Q: What does RPBE//r2SCAN+rVV10 give for the reaction AlCl3(g) → AlCl2* + Cl* (dissociative adsorption) at two bonded surface atoms (bare Ge and bare Ge) on Ge(110) surface with its remaining dangling bonds terminated by H (1.36 nm² simulation cell) (remark: r2SCAN+rVV10 missed its lab check on barriers)?
A: The Ea (relative to the adsorbed state) is 0.24 eV, the transition state energy with respect to the isolated reactants is -0.29 eV and the reverse activation energy is 0.00 eV.

Q: What does r2SCAN give for the tin–vacancy complex (Sn_{Hf}–Vac_{O}) in monoclinic hafnia (q = -2, 3-fold coordinated O site, host O–Hf bond lengths 2.04–2.14 Å) (remark: such values missed their lab check)?
A: The O 1s binding energy shift from the defect-free crystal in the initial-state approximation, for one atom 3.2 Å from the defect centre (lower value of 2 site types at this distance) is -0.30 eV, the O 1s BE shift vs. defect-free bulk in the initial-state approximation (single atom 3.2 Å from the defect centre, higher-valued of 2 environments at this distance) is -0.11 eV, the average change in oxygen 1s binding energy from its perfect-crystal value for 2 atoms 3.6 Å from the defect center (initial-state approximation) is -0.99 eV, the O 1s initial-state CLS (binding-energy scale, perfect-crystal reference) of one atom at a distance of 3.8 Å from the defect centre is -0.24 eV and the O 1s initial-state CLS (binding-energy scale, perfect-crystal reference) of one atom at a distance of 5.0 Å from the defect centre is -0.65 eV.

Task: estimate the r2SCAN result for a chlorine interstitial defect (Cl_{i}) in niobium metal (Nb) in Im-3m, no. 229 (most favorable position, Cl 6-fold coordinated by Nb).
Answer: Bader charge on Cl -1.22 e and chlorine atomic volume V from Bader partitioning 14.8 Å^3

Task: estimate the PBEsol on rescaled r2SCAN geometries result for a freestanding [100]-oriented nanowire, 0.94 nm in diameter, of osmium monosilicide (OsSi) in Pm-3m, no. 221 (Os8Si8 per period, 16 atoms in total) (remark: functionals differ widely on its moments; its moments gain little, and may vanish with more k-points).
Answer: density of states at the Fermi level 0.709 states/(eV atom)

Q: What does PBEsol on r2SCAN+rVV10 geometries give for a shorted capacitor of wurtzite ZnO (0001) between N-ended TiN(111) electrodes (8 cation planes thick, rock-salt TiN strained to fit the film, single domain) (remark: the same calculation in r2SCAN+rVV10 missed its lab check; an electrode reconstructed; an interface reacted; a band edge may be pinned at the Fermi level; includes any change in the interface's bonding)?
A: The ΔΦB for electrons (P away from electrode − P toward electrode) is 0.31 eV.

Q: What does PBEsol on r2SCAN geometries give for a substitutional silver impurity at the aluminum site (Ag_{Al}) in niobium trialuminide (NbAl3) in I4/mmm, no. 139 (energetically preferred site among the inequivalent ones) (remark: not checked against measurements)?
A: The dissolution energy of Ag with elemental bulk Ag and Al as reference states is 0.86 eV.

Task: estimate the harmonic transition-state theory on RPBE//rev-vdW-DF2 result for the reaction Ir(C2H4)2(Cp)* → Ir(C2H4)2* + (Cp)* on Ir(111) precovered with 1.2 (Cp) per nm² (periodic surface cell of 1.61 square nanometres) (remark: DFT didn't follow the whole path; may be too fast, as any rise to the separated fragments isn't counted; the reactant is unbound in this method, so this means little).
Answer: base-10 logarithm of the forward reaction rate constant in s⁻¹ at 200 °C -4.2, base-10 logarithm of the forward reaction rate constant in s⁻¹ at 300 °C -1.4 and base-10 logarithm of the forward reaction rate constant in s⁻¹ at 400 °C 0.6

Task: estimate the PBEsol result for P replacing Co at the coincidence-site interface joining the (001) face of B20 CoSi to the Ta-terminated (0001) face of WC-structured TaN (one solute per 1.54 nm² of interface, lattice-matched at 8:21 surface cells with a 0° twist, mismatch strain of -0.5% and -1.5% taken up by TaN) (remark: not checked against measurements; an idealized interface, with no sites tried inside the TaN; a lower, rearranged form isn't counted; the interface was relaxed in a higher electronic state; the solute relaxes over 1 Å off that site).
Answer: energy of the solute at its most stable segregation site minus that on a substitutional site in bulk CoSi -2.84 eV

Q: What does r2SCAN give for Cr at the coincidence interface of Ru(0001) with β-Si3N4(0001) (one solute atom per 1.58 nm², matched at 25:3 surface cells, rotated by 30°, Si3N4 strained by 2.6% and 2.6%) (remark: not checked against measurements; an idealized interface, with no sites tried inside the Si3N4)?
A: The impurity segregation energy from substitutional solution in bulk ruthenium, energetically most favourable site (negative if bound) is -0.62 eV.

Task: estimate the r2SCAN+rVV10 result for the band of the torsion of OH bonded to Zr (one mode per cell) at the reacting site before the step Zr-O-H* + Hf(NMe2)4 → Zr-O-Hf(NMe2)3* + HNMe2 (earlier: ZrCl4 binds at O-H and loses Cl as HCl, then H2O replaces the grafted group's Cl with OH, releasing HCl (three times)) on (101) surface of α-cristobalite SiO2 with 4.9 Q³ silanols/nm² (slab model with a cell area of 1.6 nm²) (remark: such values missed their lab check in r2SCAN+rVV10; less sure, as it couples to atoms that were held).
Answer: vibrational frequency in the harmonic approximation 440 cm⁻¹ and harmonic frequency with H replaced by D 330 cm⁻¹

Q: What does r2SCAN ΔSCF on r2SCAN+rVV10 geometries give for a C atom (bonded to 2 H, N and C; one of 4 alike) of intact adsorbed Hf(NEtMe)4 on amorphous InGaZnO4 bearing 6.9 OH groups per square nanometer (adsorbate coverage of 0.43 per nm²) (remark: its lab check passed, but had no case like this; one small patch, and a learned potential made the glass; the surface is metastable, as it has a lower form; at best metastable, as a reacted form is lower)?
A: The C 1s binding energy (referenced to the vacuum level of the adsorbate-free surface, calibrated to one measured line) is 290.24 eV.

Task: estimate the r2SCAN+rVV10 on rescaled r2SCAN geometries result for the V_C–Cl complex in vanadium aluminum carbide (V2AlC) in P6_3/mmc, no. 194 (Cl neighboring 6 V, incl. C vacancy formation, μ_Cl from Cl2(g), μ_C from pure C) (remark: not checked against measurements).
Answer: dissolution energy neglecting zero-point vibrations 3.63 eV and ZPE-corrected solution energy (ZPE from r2SCAN) 3.69 eV

Q: What does transition-state theory on r2SCAN+rVV10 give for the reaction O-H* + SiH3(NiPr2) → O-SiH3* + HNiPr2 (first ligand exchange) on hydroxylated α-Al2O3(0001) surface bearing 5.1 terminal and 5.1 bridging OH per nm² (1.37 nm² simulation cell) (remark: this method missed its lab check on barriers)?
A: The log10 of the surface reaction rate constant in s⁻¹, starting from the adsorbed state, at 100 °C is 3.6, the log10 of the surface reaction rate constant in s⁻¹, starting from the adsorbed state, at 200 °C is 5.5, the log10 of the surface reaction rate constant in s⁻¹, starting from the adsorbed state, at 300 °C is 6.7 and the log10 of the surface reaction rate constant in s⁻¹, starting from the adsorbed state, at 400 °C is 7.6.

Q: What does rev-vdW-DF2 give for Ru(CH2CHCH2)2(cod) adsorbed on Ru(0001) precovered with 7.5 O per nm² (1.59 nm² cell, cod: 1,5-cyclooctadiene)?
A: The d_min(C–Ru), adsorbate C to surface Ru is 2.33 Å, the d_max(Ru-C) within the adsorbate is 2.43 Å and the longest C–C bond in the adsorbed species is 1.54 Å.

Q: What does optB88-vdW//rev-vdW-DF2 give for SiH3Cl* on TaSi2(10-12) (Si-terminated) with 9.2 Cl per nm² pre-adsorbed (periodic surface cell of 1.53 square nanometres) (remark: the same calculation in rev-vdW-DF2 missed its lab check on clean surfaces; the surface itself rearranges; the layer rearranges into a lower form than its reference; it may split as it lands; may include a further rebuilding of the surface; the layer is metastable; it binds differently on the clean surface)?
A: The change in adsorbate binding energy from the clean surface (positive = weakened, negative = strengthened) is 0.45 eV.

Task: estimate the PBEsol result for Mg diffusion along the Σ5(210)[001] symmetric tilt GB in bcc Mo (remark: the same calculation in r2SCAN missed its lab check; may depend on the cell's width).
Answer: diffusion activation energy along [001], including any defect formation 2.83 eV, diffusion activation energy along [1-20], including any defect formation 3.36 eV, minimum activation energy over directions, referenced to bulk diffusion -1.32 eV and Qgb,min − Q_bulk + E_seg -1.85 eV

Task: estimate the HISS + transition-state theory with a kT/h prefactor result for a dangling bond on an O atom bonded to two Hf, near the interface between amorphous HfO2 and 1L MoS2 (1.5 Å into the amorphous HfO2 from interface 2, total charge 0, reaction: O-H + H′2 → O-H′ + HH′) (remark: one path at one site in one model; may include a change elsewhere in the stack; not checked against measurements).
Answer: lg(kf/s⁻¹), ZPE-corrected, at 125 °C -13.0, lg(kf/s⁻¹), ZPE-corrected, at 400 °C -2.2, log10 of the reverse-reaction rate per second with zero-point vibrational energy correction, 125 °C -9.4 and log10 of the reverse-reaction rate per second with zero-point vibrational energy correction, 400 °C 0.0

Q: What does r2SCAN give for Ca on Al's site next to a vacancy of Al in wurtzite AlN in P63mc (net spin 1 μB at charge -1 and 2 μB at charge -2, in a metastable form at charge -2) (remark: the spin is unsure; a lower electronic state was found; the pair isn't bound at some charges; such barriers missed their lab check, and real ones can be far lower)?
A: The Marcus-theory energy barrier to electron capture, initial charge -1 is 0.00 eV and the non-radiative hole-capture barrier by Marcus theory, starting from charge state -2 is 1.17 eV.

Q: What does r2SCAN give for an O atom (bonded to 3 In; 3.38 Å from the defect) at an O vacancy holding two H (charge +2; as one H on metal and a hydroxyl; the missing O was bonded to 2 In and 2 Ga; nearest metals Ga at 1.8 Å, In at 2.4 Å, Ga at 2.4 Å, In at 2.4 Å and Ga at 3.4 Å) in In-Ga-O in the amorphous phase (In:Ga at. ratio 3:1) (remark: such values missed their lab check; a learned potential made the glass)?
A: The ¹⁷O NMR quadrupolar coupling parameter C_Q is 4.77 MHz and the quadrupolar asymmetry is 0.44.

Task: estimate the LAK on r2SCAN geometries result for anatase TiO2:F (I41/amd) with F_O on 1.56% of O sites, 9.1×10²⁰ cm⁻³ (periodic dopants in charge state q = 0, undoped lattice parameters from r2SCAN, w/o SOC) (remark: the same calculation in HSE06 missed its lab check).
Answer: EF − EV 3.117 eV, m*_opt (electrons) 0.928 mₑ and unscreened Drude plasma energy 1.17 eV

Q: What does LAK on r2SCAN geometries give for an O atom (bonded to 2 In and 2 Ga; 2.85 Å from the defect) at an O vacancy holding two H (charge 0; as two H on metals; the missing O was bonded to 1 In and 2 Ga; nearest metals Ga at 1.9 Å, Ga at 2.0 Å, In at 2.5 Å, In at 3.1 Å and In at 3.3 Å) in In-Ga-O in the amorphous phase (In:Ga at. ratio 2:1) (remark: such values missed their lab check; a learned potential made the glass)?
A: The ¹⁷O NMR quadrupolar coupling parameter C_Q is -2.42 MHz.

Q: What does RPBE give for P substituting for Al at the coincidence interface of RuAl(110) with O-terminated α-quartz SiO2(0001) (one solute atom per 1.26 nm², matched at 10:6 surface cells, rotated by 0°, SiO2 strained by 1.1% and -1%) (remark: the same calculation in r2SCAN missed its lab check; an idealized interface, with no sites tried inside the SiO2; the partner has distorted; the host has moments that may be an artifact; the interface was relaxed in a higher electronic state; the conductor would break within itself first; the fracture surfaces are metastable; the bare oxygen-rich face may have a lower form)?
A: The Rice-Wang strengthening energy per solute atom (positive = strengthening, negative = embrittling), solute remaining on the RuAl surface is -0.20 eV.

Task: estimate the PBEsol result for Mn/Ti(0001) (single adatom, 3% biaxial tensile strain) (remark: functionals disagree on its spin).
Answer: energy change upon incorporation by exchange with a surface atom -0.856 eV

Q: What does HSE06 give for a Ga dangling bond (backed by three N) with Si in place of the Ga near the interface of SiO2 on GaN(1-100) (0.6 Å from interface 1 on the GaN side) (remark: one site in one model; shallow levels aren't counted)?
A: The most stable defect charge state with the Fermi energy at the valence-band maximum of GaN is 2 e and the equilibrium charge state with EF at the conduction band edge of GaN is 0.00 e.